Simulation summary

When interstitial H (charge -1; 7.4 Å into the Si from the Si/SiO2 interface at the channel's lower face; nearest its centre are H at 0.0 Å, Si at 1.7 Å and Si at 2.4 Å) in a stack of Hf0.5Zr0.5O2/SiO2/(001) Si heterostructure is calculated with PBEsol on HSE06 geometries (remark: atoms' shifts narrowly missed their lab check; one small model of the interface), the mean defect-induced chemical shift of the silicon 2p binding energy (initial state, 2 atoms at 2.9 Å from the defect centre) is -0.23 eV, the Si 2p ΔBE due to the defect (initial state, single atom, r = 4.2 Å from the defect centre) is -0.49 eV, the Si 2p ΔBE due to the defect (initial state, single atom, r = 4.3 Å from the defect centre) is -0.22 eV, the initial-state ΔBE(Si 2p) due to the defect (avg. of 2 atoms, lower ΔBE of 2 site types 4.4 Å from defect center) is -0.21 eV, the defect-induced ΔEB(Si 2p) (initial state, one atom 4.4 Å from the defect center, higher of 2 distinct values there) is -0.17 eV and the Si 2p ΔBE due to the defect (initial state, single atom, r = 4.5 Å from the defect centre) is -0.19 eV.
We ran PBEsol on Mo randomly substituted for Ru in Ru (P63/mmc, no. 194) (concentration of 3.1 per 100 host sites) and found that its shortest Mo–Mo distance is 2.67 angstrom, its shortest Mo–Ru distance is 2.60 angstrom and its shortest Ru–Ru distance is 2.60 angstrom.
We ran LAK on r2SCAN geometries on Si3Ge (P-4m2) with Tl on 4.17% of the Si sites (1.5×10²¹ cm⁻³) (ordered alloy, periodic array of neutral dopants, site beside 2 Si and 2 Ge, at the undoped r2SCAN lattice, site symmetry mm2, no spin-orbit coupling) (remark: not checked against measurements; another form is close in energy, and other methods may prefer it) and found that its shift on doping of the fourth-lowest level into which the valence band edge splits is 0.442 eV and its spectral weight of the fourth-lowest level into which the valence band edge splits is 37 %.
When a vacancy of Hf next to a vacancy of O in monoclinic HfO2 (P21/c) (on the O site with 3 Hf neighbours at a mean 2.08 Å, net spin 1 μB at charge +1 and 0 μB at charge 0) is calculated with r2SCAN, the mass-weighted structural difference ΔQ = (Σ mi ΔR_i²)^½ between charge states +1 and 0 is 4.54 amu^½ Å and the max. atomic displacement, +1/0 is 0.40 angstrom.
When a surface Al atom (bonded to 3 N, and to O of the adsorbate; 0.1 Å above the adsorbate-free surface's top heavy atom) beside intact adsorbed hexafluoroacetylacetone (enol) on bare AlN(10-10) (coverage 1.08 per nm²) is calculated with r2SCAN ΔSCF on r2SCAN+rVV10 geometries (remark: its lab check passed, but had no case like this; at best metastable, as a reacted form is lower), the Al 2p3/2 relative binding energy (substrate line set to zero) is 1.07 eV, the Al 2p3/2 XPS shift due to initial-state effects, measured from the substrate's own peak is 0.82 eV and the final-state component of the Al 2p3/2 CLS (referenced to the substrate line) is 0.25 eV.
When Zr(Nb) in NbC (Fm-3m, no. 225) is calculated with RPBE on r2SCAN geometries (remark: not checked against measurements; the ideal crystal is unstable in this method), the dissolution energy of Zr with elemental bulk Zr and Nb as reference states is -0.67 eV.
We ran PBE0-D3(BJ)//ωB97X-D3(BJ) on the gas-phase silylation WH2Cp2 + Si2Cl6 → WH(SiCl3)Cp2 + SiHCl3 (remark: not checked against measurements) and found that its ΔrH(298 K) is -79.2 kJ/mol.
When H(i)-V(Si) in α-quartz SiO2 (P3221, no. 154) (net spin moment: 2 μB for charge +1, 1 μB for charge 0) is calculated with DD-r2SCAN (remark: one vibration describes it poorly; such values missed their lab check), the SHR in charge state +1, from the geometry of charge state 0 is 49, the energy of the effective phonon mode at charge +1, 1D configuration coordinate for the +1/0 transition is 56 meV, the SHR in charge state 0, from the geometry of charge state +1 is 67, the energy of the effective phonon mode at charge 0, 1D configuration coordinate for the +1/0 transition is 65 meV, the emission linewidth at 0 K for electron capture by the +1 charge state is 0.52 eV and the full width at half maximum of the emission band at 0 K for hole capture at charge 0 is 0.63 eV.
We ran HSE06 ΔSCF on r2SCAN geometries on an O atom (neighbours In at 2.06 Å (which has 4 O), In at 2.13 Å (6 O), In at 2.13 Å (6 O), In at 2.46 Å (6 O)) in amorphous indium zinc oxide with an atomic In:Zn ratio of 5:1 (quenched sample no. 5, free of defects) (remark: not checked against measurements; a learned potential made the glass) and found that its ΔBE(O 1s) relative to the O mean in the defect-free film is 0.06 eV.
We ran rev-vdW-DF2 on Rh(EtCp)(chd) adsorbed on Rh(100) (chd: 1,3-cyclohexadiene) (remark: this method missed its lab check on binding energies) and found that its Gibbs free energy change on adsorption (harmonic) at 200 °C and 10 Pa is -0.58 eV, its Gibbs free energy change on adsorption (harmonic) at 300 °C and 10 Pa is -0.30 eV and its Gibbs free energy change on adsorption (harmonic) at 400 °C and 10 Pa is -0.03 eV.
When an O atom (bonded to 3 In; 3.47 Å from the defect) at interstitial H (charge -1; as H on metal; nearest metals In at 1.7 Å, In at 2.2 Å, In at 2.6 Å, In at 2.8 Å and In at 2.9 Å) in non-crystalline In2O3 is calculated with LAK on r2SCAN geometries (remark: such values missed their lab check; a learned potential made the glass; usually not the lowest form at this charge), the ¹⁷O quadrupolar coupling constant C_Q is 4.42 MHz.
When solid Cr(C5H5)(allyl)(CO)2 (disordered molecular crystal modeled as ordered, space group P21/c, 8 formula units in the primitive cell) is calculated with r2SCAN-D4//rev-vdW-DF2 (remark: the same calculation in rev-vdW-DF2 missed its lab check on differences between like compounds), the electronic energy change on sublimation (no vibrational terms) is 86.4 kJ/mol, the enthalpy change on sublimation at 298 K is 80.5 kJ/mol and the D4 term of the sublimation energy excluding zero-point and thermal effects is 49.0 kJ/mol.
When the reaction Ni(iPr-amd)* → Ni* + iPr-amd* on Ni/Si-terminated NiSi(010) (axes b < a < c) (iPr-amd: N,N'-diisopropylacetamidinate) is calculated with RPBE//rev-vdW-DF2 (remark: may include a sideways shift of the top layer, which this method favours), the Ea from the adsorbed reactant is 1.27 eV.
We ran LAK ΔSCF on r2SCAN geometries on a Zr atom (bonded to 6 O at 2.03 to 2.25 Å and 1 F at 2.09 Å; bonded to the added F; 3.2 Å into the orthorhombic Hf0.5Zr0.5O2 from the electrode's outer plane that the polarization points towards) at interstitial F (2.5 Å into the orthorhombic Hf0.5Zr0.5O2 from the electrode's outer plane that the polarization points towards) in a stack of W(001)/orthorhombic Hf0.5Zr0.5O2/W(001) stack with 6.0 extra O atoms per nm² (remark: atoms' shifts narrowly missed their lab check; one small model of the interface; the stack has a lower, rebuilt form; includes a wider rearrangement of the stack; a final state screened by an electron from the metal, up to 1 eV under the poorly screened one; the oxide's binding energies are probably too high) and found that its ΔBE (Zr 3d, Fermi-referenced solid minus vacuum-referenced ZrF4 gas) is -9.02 eV.
When the H interstitial near the SiO2/4H-SiC(1-100) interface (5.6 Å into amorphous SiO2 from interface 2, bonded to 1 O at charge +1 and to 1 O at charge -1, EF at the VBM of 4H-SiC, relative to H2 molecules) is calculated with r2SCAN (remark: one site in one model; includes a wider rearrangement of the stack; its rebonding leaves an atom further out short of a bond; involves a charge that breaks a bond of the interface's own; the H stays a proton, with its electrons on the stack's own atoms; not converged with the cell's size; its depth differs with its charge; not checked against measurements), the E_f (q = -1) is 1.32 eV.
When Ga on Al's site next to N on O's site in alpha-Al2O3 (R-3c) (charge +2, spin 1/2, about C1 symmetry, nucleus: Al with 5 O at 1.84 to 1.98 Å and 1 N at 1.96 Å, 1.96 Å from the atom with the most spin) is calculated with PBEsol on HSE06 geometries (remark: the isotropic part lacks core polarization), the isotropic component of the aluminum-27 hyperfine interaction is -17.2 MHz and the ²⁷Al anisotropic hyperfine constant b (A∥ = a + 2b) is 0.51 MHz.
When an O atom (neighbours Ga at 1.99 Å (which has 6 O), In at 2.22 Å (4 O), In at 2.23 Å (6 O), In at 2.36 Å (4 O); 2.64 Å from the defect) at interstitial H (charge -1; as H on metal; nearest metals In at 1.8 Å, In at 2.0 Å, Ga at 2.4 Å, Ga at 3.3 Å and Ga at 3.6 Å) in amorphous indium gallium oxide with an atomic In:Ga ratio of 2:1 is calculated with HSE06 on r2SCAN geometries (remark: such values missed their lab check; a learned potential made the glass; usually not the lowest form at this charge; the sign means little, as η is near 1), the ¹⁷O quadrupolar coupling constant C_Q is -2.86 MHz and the ηQ is 0.98.
When the dissociation of adsorbed AlI3 into adsorbed AlI2 and I on Al/Ir-terminated IrAl(110) at a preadsorbed Ir coverage of 15.6 nm⁻² (periodic surface cell of 1.02 square nanometres) is calculated with harmonic transition-state theory on rev-vdW-DF2 (remark: this method missed its lab check on clean surfaces' barriers; a bond is so stretched that an adsorbate may be little more than its pieces; an adsorbed state may be short-lived; it may split as it lands; may be too fast, as any rise to the separated fragments isn't counted), the log₁₀ of the forward rate constant kf (s⁻¹) at 200 °C is 9.3, the log₁₀ of the forward rate constant kf (s⁻¹) at 300 °C is 9.9 and the log₁₀ of the forward rate constant kf (s⁻¹) at 400 °C is 10.2.
We ran ωB97M-V with measured sublimation enthalpies on the reaction WOF4(g) + SiH(CH3)3(g) → W(s) + SiF4(g) + CO(g) + H2(g) + 2 CH4(g) (remark: this method missed its lab check) and found that its heat of reaction at 298 K (ΔH) is -2.40 eV.
We ran rev-vdW-DF2 on AlCl3/Al-terminated RuAl(100) with an F precoverage of 13.0 nm⁻² (periodic surface cell of 1.07 square nanometres) (remark: this method missed its lab check on clean surfaces; the surface itself rearranges; the layer rearranges into a higher form than its reference, and a lower one may exist) and found that its adsorbate binding energy (negative = attractive) is -1.48 eV.
When Li(i)-Mn(Ga) in wurtzite GaN (P63mc, no. 186) (charge 0, spin 5/2, about Cs symmetry, nucleus: Ga with 4 N at 1.90 to 2.02 Å and 1 Li at 2.33 Å, 3.42 Å from the atom with the most spin, mean of 2 alike) is calculated with HSE06, the ⁶⁹Ga quadrupole coupling constant is 24.7 MHz, the quadrupolar asymmetry parameter ηQ is 0.80, the integrated spin magnetization in the atom's Voronoi volume is 0.008 electrons, the s-projected spin magnetization within the atom's PAW sphere is 0.003 electrons, the p-orbital spin population in the atom's PAW sphere is 0.004 electrons and the d-orbital spin population in the atom's PAW sphere is 0.002 electrons.
When In_3 cluster on 1L-MoTe2 (non-reacted adsorption configuration) is calculated with r2SCAN+rVV10 (remark: this method missed its lab check), the E(heaped or upright) − E(flat-lying) is 0.40 eV.
We ran PBEsol on r2SCAN geometries on silicon diffusion via vacancies in MoC (P-6m2, no. 187) (C-site substitutional–vacancy pair, vacancy also on the C site) (remark: the same calculation in r2SCAN missed its lab check) and found that its diffusion activation energy at constant vacancy concentration is 2.20 eV.
We ran r2SCAN on ZnS (F-43m, no. 216) (under [100] uniaxial tensile stress) and found that its volume change at 30% tensile strain is 11.9 %.
When the band of the O-H stretch of OH bonded to Hf and two Zr (one mode per cell) at the reacting site after the step O-H* + HfCl4 → O-HfCl3* + HCl on hydroxylated (001) face of monoclinic-phase ZrO2 with bridge-bonded OH at an areal density of 7.5 nm⁻² (slab model with a cell area of 1.1 nm²) is calculated with PBEsol (remark: not checked against measurements; the product may have lower forms; rough, from few k-points), the IR intensity per cell summed over both in-plane directions is 250 km/mol.
We ran r2SCAN+rVV10 on the band of the symmetric P-H stretch of PH2 bonded to P (one mode per cell) at the reacting site after the step PH3(g) + H* → PH2* + H2(g) (at a surface P atom; with one H on each dimer) on H-covered In0.5Ga0.5P(001) 2×2 surface (slab model with a cell area of 1.3 nm²) (remark: not checked against measurements; the product may have lower forms) and found that its IR intensity per cell with the field normal to the surface is 8.0 km/mol.
We ran r2SCAN on an O vacancy with one H inside, in amorphous SnZnO (cation ratio Sn:Zn = 1:2) (remark: a learned potential made the glass; not checked against measurements) and found that its σ over sites of the H insertion energy per atom, from H2 gas into the vacancy, empty charge state 0, filled charge state +1, EF = CBM is 0.28 eV and its σ over sites of the H insertion energy per atom, from H2 gas into the vacancy, empty charge state +2, filled charge state +1, EF = CBM is 0.41 eV.
We ran PBEsol on HSE06 geometries on S(C)-N(C) in 4H-SiC (P63mc, no. 186) (4H polytype, charge 0, spin 1/2, on the hexagonal site of C and the quasi-cubic site of C, about Cs symmetry, nucleus: Si with 4 C at 1.88 to 1.90 Å, 2.75 Å from the atom with the most spin) (remark: probably depends on the cell's size; rough, as it's sensitive to the k-mesh; the isotropic part lacks core polarization) and found that its A_iso(²⁹Si) is -30.2 MHz and its ²⁹Si anisotropic hyperfine parameter b (with A∥ = a + 2b) is -1.79 MHz.
We ran HSE06 on Au on B's site in zinc-blende BP (F-43m) and found that its nearest-neighbour Au–P distance, charge state -1 is 2.22 angstrom and its distance of the Au atom from the lattice site, charge -1 is 0.12 angstrom.
We ran ωB97M-V/SMD//B3LYP-D4 with 12 explicit outer waters on the proton dissociation step [Co(C2H8N2)(H2O)4]^3+ <=> [Co(C2H8N2)(OH)(H2O)3]^2+ + H^+ in water (ligand, in any protonation state: ethylenediamine) (remark: this method missed its lab check; the method's mean absolute error on like measurements is 1.6 log units) and found that its negative base-10 logarithm of the acid dissociation constant at 25 °C is 3.7 and its standard free energy of reaction (ΔG°_r, 25 °C) is 21.2 kJ/mol.
When substitutional Sr_Hf in a Mo(110)/m-HfO2(010)/Mo(110) stack with 5.6 excess O atoms per nm² (2.9 Å off the electrode's outermost plane at interface 1, site: 7 O, 9.4×10¹³ per cm²) is calculated with LAK (remark: one site in one model; only its sign was checked against measurements), the electron barrier shift (positive for an increase in effective work function) is 0.27 eV.
When a gas-phase RhCl3 + SiHCl → Rh(SiHCl2)Cl2 insertion intermediate (singlet state, old and new bonds both present) is calculated with PW6B95-D3(BJ)//ωB97X-D3(BJ) (remark: not checked against measurements; a ground state's spin is unsure), the relative enthalpy ΔH at 298 K (isolated reactants taken as zero) is -374.0 kJ/mol.